Computed values

* cesium platinum mercury bromide (Cs2PtHgBr6) (space group I4/mmm, tetragonal), (100) facet, 15.6 Å thin film: HSE12 calculated band gap Eg 2.41 eV
* intermetallic AgIn4 (space group I4/mmm, tetragonal): r2SCAN lattice constant a 3.304 Å, lattice constant c 21.91 Å, mass per unit volume 7.879 g/cm³, mean nearest-neighbor separation 3.132 Å, shortest interatomic contact 3.018 Å
* silver bismuth fluoride (AgBiF4) (space group P4/mmm, tetragonal), (101) facet, 6.5 Å thin film: r2SCAN γ_surf 0.33 J/m2
* Pb3 Se1 Sn2 Te4 (space group Imm2, orthorhombic), (100) facet, 4.5 Å thin film: HSE06 calculated Eg (direct) 1.410 eV